DFT results

| compound | system | functional | remark | result |
|---|---|---|---|---|
| reaction Sc(acac)2* + H* → Sc(acac)* + Hacac* on Al/Sc-terminated Al3Sc(111) | Hacac: acetylacetone (enol), acac: acetylacetonate | rev-vdW-DF2 | the saddle is only one stage's, and another may be higher; the barrier may be too low, as DFT didn't follow the whole path; DFT didn't follow the whole path; the saddle is mainly another motion than the bond's breaking | d(Sc–O) at the transition state for the bond being cleaved 3.88 angstrom; transition-state O–H distance for the bond being formed 0.99 angstrom; absolute value of the transition-state imaginary frequency, frozen slab 106 cm^-1; net Bader charge of the adsorbate at the transition state -0.78 e; zero-point energy correction to the forward activation energy 0.13 eV |
| the reaction Sc(acac)3* → Sc(acac)2* + acac* on Sc/Si-terminated ScSi(010) (axes c < a < b) | acac: acetylacetonate | rev-vdW-DF2 | the program warned about an electronic state | d(Sc–O) at the transition state for the bond being cleaved 3.80 angstrom; absolute value of the transition-state imaginary frequency, frozen slab 10 cm^-1; net Bader charge of the adsorbate at the transition state -2.43 e; zero-point energy correction to the forward activation energy -0.05 eV |